- clean TiN (100) facet, (2,4-dimethylpentadienyl)(ethylcyclopentadienyl)ruthenium adsorbed on a full inhibitor layer of aniline (bound by aniline → C6H6N* + ½ H2; 4.5 per nm²), surface cell area 1.78 nm²: r2SCAN+rVV10 (remark: its electronic state is in doubt) closest Ru···H contact, Ru of the molecule to H of an inhibitor 2.91 Å, vertical position of the precursor's Ru atom relative to the topmost non-hydrogen atom of the unperturbed layer, positive above 3.6 Å, sum of the Bader net atomic charges over the adsorbed molecule 0.01 e
- amorphous Ta2O5 with 4.7×10¹⁴ OH/cm², bis(ethylcyclopentadienyl)ruthenium adsorbed on a full inhibitor layer of acetic acid (bound by AcOH + OH* → C2H3O2* + H2O; 3.9 per nm²), surface cell area 1.27 nm²: r2SCAN+rVV10 (remark: one patch of a glass that a learned potential made; the slab has a lower form) closest Ru···H contact, Ru of the molecule to H of an inhibitor 2.94 Å, vertical position of the precursor's Ru atom relative to the topmost non-hydrogen atom of the unperturbed layer, positive above 0.1 Å, sum of the Bader net atomic charges over the adsorbed molecule 0.04 e